SnSiO4 [C2] (at 3 GPa) was studied in HSE06, where its calculated bandgap equals 4.84 eV.